DFT results

| crystal | space group | functional | remark | result | experiment |
|---|---|---|---|---|---|
| monazite-type CaO₄S | P2₁/c, no. 14 | HSE | - | calculated minimum direct band gap 8.32 eV | - |
| tetragonal TeO₂(100)/trigonal TiS₂(0001) junction | - | r2SCAN+rVV10 | - | work of interfacial separation 0.208 J/m²; closest atomic contact across the interface 3.20 Å; interface dipole -0.263 eV | - |
| trigonal TiSe₂(0001)/layered antiperovskite Na₄OI₂(001) | - | r2SCAN+rVV10 with HSE06 band edges | this method failed a lab check: a barrier's change between two metals on one substrate | Schottky barrier to the conduction band 2.93 eV; Schottky barrier to the valence band 0.791 eV | - |
| C2/c BiO2(100) on Cmce Bi2TeO6(010) | - | r2SCAN+rVV10 with HSE06 band edges | - | valence band step from Bi₂TeO₆ to BiO₂ -0.188 eV; conduction band step from Bi₂TeO₆ to BiO₂ -0.845 eV | - |
| cubic RuAl(110)/tetragonal GeO₂(110) junction, coincidence cell 3 | - | r2SCAN+rVV10 | this method failed a lab check: work of separation | work of interfacial separation 1.45 J/m² | - |
| Fm-3m Mg2Sn(110) on Pnma LaScO3(001) | - | r2SCAN+rVV10 with HSE06 band edges | - | valence band step from LaScO₃ to Mg₂Sn 4.65 eV; conduction band step from LaScO₃ to Mg₂Sn -1.14 eV | - |
| ferroelectric orthorhombic ZrO₂(110)/cubic PbSe(110) | - | r2SCAN+rVV10 with HSE06 band edges | - | valence band step from PbSe to ZrO₂ -3.01 eV; conduction band step from PbSe to ZrO₂ 2.18 eV | - |
| orthorhombic GdAlO₃(100)/cubic K₂Se(110), coincidence cell 3 | - | r2SCAN+rVV10 with HSE06 band edges | 4f levels left out | valence band step from K₂Se to GdAlO₃ -1.50 eV; conduction band step from K₂Se to GdAlO₃ 2.38 eV | - |
| tetragonal Bi₂OS₂(001)/hexagonal MoS₂(0001) junction | - | r2SCAN+rVV10 | - | work of interfacial separation 0.367 J/m²; closest atomic contact across the interface 3.54 Å; interface dipole -0.105 eV | - |
| orthorhombic TcP₃(100)/tetragonal SnO(001) junction | - | r2SCAN+rVV10 | - | work of interfacial separation 1.01 J/m²; closest atomic contact across the interface 2.52 Å; interface dipole 0.948 eV | - |
| orthorhombic SrCO₃(100)/orthorhombic Ge₂ON₂(110), coincidence cell 2 | - | r2SCAN+rVV10 with HSE06 band edges | - | valence band step from Ge₂ON₂ to SrCO₃ -0.355 eV; conduction band step from Ge₂ON₂ to SrCO₃ 1.59 eV | - |
| Ca₄N₂S | Cmcm, no. 63 | an estimate of the branch point (r2SCAN+rVV10) | - | E_CNL − E_V 0.97 eV | - |
| orthorhombic Sb₂Se₃(100)/TiO₂(112) (I4₁/amd) | - | r2SCAN+rVV10 with HSE06 band edges | - | valence band step from TiO₂ to Sb₂Se₃ 2.74 eV; conduction band step from TiO₂ to Sb₂Se₃ 0.490 eV | the interface of TiO2 with Sb2Se3: conduction band offset = 0.74 eV (Sb2Se3's edge is the higher, film, from valence band offset and separately derived band gaps, HAXPES Kraut method) |
| SiO₂(101) (P4₁2₁2)/aragonite-type NdBO₃(100), coincidence cell 2 | - | r2SCAN+rVV10 with HSE06 band edges | 4f levels left out | valence band step from NdBO₃ to SiO₂ -1.22 eV; conduction band step from NdBO₃ to SiO₂ -0.0856 eV | - |
| hexagonal Ta₂AlC(0001)/tetragonal AgGaSe₂(103) junction | - | r2SCAN+rVV10 | - | closest atomic contact across the interface 2.53 Å; interface dipole 0.0473 eV | - |
| bcc Nb(110)/tetragonal MoSi₂(001) junction | - | r2SCAN+rVV10 | - | work of interfacial separation 4.40 J/m²; closest atomic contact across the interface 2.41 Å; contact potential difference (CPD) 0.105 eV | - |
| tetragonal BiOBr(001)/TiO₂(110) (P4₂/mnm), coincidence cell 2 | - | r2SCAN+rVV10 with HSE06 band edges | - | valence band step from TiO₂ to BiOBr 0.286 eV; conduction band step from TiO₂ to BiOBr -0.294 eV | - |
| ML GaSe/Pd(100) interface | - | r2SCAN+rVV10 | - | ideal work of separation (unrelaxed) 1.26 J/m²; height of the monolayer above the substrate surface 2.22 Å; WF of the contact 5.19 eV; ΔE_vac on adding the sheet -0.658 eV | - |
| hexagonal Na₃Sb(0001)/rhombohedral Al₂O₃(011̄2), coincidence cell 2 | - | r2SCAN+rVV10 with HSE06 band edges | - | valence band step from Al₂O₃ to Na₃Sb 4.19 eV; conduction band step from Al₂O₃ to Na₃Sb -3.12 eV | - |
| orthorhombic KCuO₂(010)/cubic SrS(100) junction | - | r2SCAN+rVV10 | - | work of interfacial separation 0.295 J/m²; closest atomic contact across the interface 2.90 Å; interface dipole -1.36 eV | - |
| cubic InAs(110)/cubic PbSe(110) junction | - | r2SCAN+rVV10 | - | work of interfacial separation 0.915 J/m²; closest atomic contact across the interface 2.71 Å; interface dipole 0.370 eV | - |
| fcc Al(110)/monoclinic Sc₂Si₂O₇(110) | - | r2SCAN+rVV10 with HSE06 band edges | this method failed a lab check: a barrier's change between two metals on one substrate | Schottky barrier to the conduction band 1.05 eV; Schottky barrier to the valence band 5.33 eV | - |
| fcc Cu(110)/tetragonal ZrO₂(100) junction, coincidence cell 3 | - | r2SCAN+rVV10 | - | closest atomic contact across the interface 1.97 Å; interface dipole 1.56 eV | - |
| Fm-3m LaTe(100) on I41/amd YVO4(110) | - | r2SCAN+rVV10 | - | closest atomic contact across the interface 2.27 Å; interface dipole -1.84 eV | - |
| trigonal Pr₂O₃(0001)/cubic ZnS(111)B junction, coincidence cell 2 | - | r2SCAN+rVV10 | - | work of interfacial separation 0.989 J/m²; closest atomic contact across the interface 1.87 Å; interface dipole -0.0534 eV | - |
| monoclinic As₂Te₃(100)/tetragonal BaTiO₃(100) junction | - | r2SCAN+rVV10 | - | work of interfacial separation 0.305 J/m²; closest atomic contact across the interface 2.86 Å; interface dipole -0.523 eV | - |
| rutile IrO₂(110)/cubic Mg₂Sn(110) junction | - | r2SCAN+rVV10 | this method failed a lab check: work of separation | work of interfacial separation 2.89 J/m² | - |
| 1L-HfSe₃/1L-HfS₂ | - | r2SCAN+rVV10 with HSE06 band edges | - | conduction band step from HfS₂ to HfSe₃ 0.192 eV | - |
| trigonal Ag₂BaS₂(0001)/orthorhombic GeS(100) junction | - | r2SCAN+rVV10 | - | work of interfacial separation 0.644 J/m²; closest atomic contact across the interface 2.64 Å; interface dipole 0.328 eV | - |
| rhombohedral NaHoS₂(0001)/tetragonal Ag₂BaGeS₄(100) junction | - | r2SCAN+rVV10 | - | work of interfacial separation 0.304 J/m²; closest atomic contact across the interface 2.89 Å; interface dipole -1.24 eV | - |
| P212121 Ag2SiO3(010) on R-3c Al2O3(01-12) | - | r2SCAN+rVV10 | - | work of interfacial separation 1.54 J/m²; closest atomic contact across the interface 1.81 Å; interface dipole 0.431 eV | - |
| orthorhombic FeSe₂(010)/rock-salt MgO(100) junction, coincidence cell 2 | - | r2SCAN+rVV10 | - | work of interfacial separation 0.395 J/m²; closest atomic contact across the interface 2.90 Å; interface dipole 0.248 eV | - |